DD-PBE0 on HSE06 geometries predicts that the La_{Hf}–Y_{Hf} center in m-hafnium oxide (charge -1, spin 1/2, about C1 symmetry, nucleus: Y with 7 O at 2.15 to 2.46 Å, part of the defect, 2.17 Å from the atom with the most spin) (remark: this charge is never the stable one) has a Voronoi spin population of the atom of -0.008 electrons.
PBEsol on HSE06 geometries predicts that the point defect Cu_{Si} in zincblende silicon carbide (3C polytype, charge -1, spin 1, about C3v symmetry, nucleus: Si with 4 C at 1.84 to 1.90 Å, 3.13 Å from the atom with the most spin, mean of 3 alike) has a Voronoi spin population of the atom of 0.005 electrons.
r2SCAN on HSE06 geometries gives La on Zr's site next to N on O's site in HfZrO4 (Pc) (polar orthorhombic phase, Hf and Zr in alternate (001) planes, charge +1, spin 1/2, on the O site with 2 Hf and 2 Zr at a mean 2.19 Å, about C1 symmetry, nucleus: Zr with 6 O at 1.97 to 2.25 Å and 1 N at 2.17 Å, 2.17 Å from the atom with the most spin) a Voronoi spin population of the atom of -0.008 electrons.
HSE06 hybrid DFT gives the Te_{Si}–Zn_{Si} center in diamond cubic silicon (charge +1, spin 1/2, about Cs symmetry, nucleus: Si with 4 Si at 2.35 to 2.36 Å, 3.79 Å from the atom with the most spin, mean of 2 alike) (remark: probably depends on the cell's size) a Voronoi spin population of the atom of 0.020 electrons, a s-projected spin magnetization within the atom's PAW sphere of 0.001 electrons, a p contribution to the site's PAW-sphere spin magnetisation of 0.009 electrons and a N_d↑ − N_d↓ in the atom's PAW sphere of 0.001 electrons.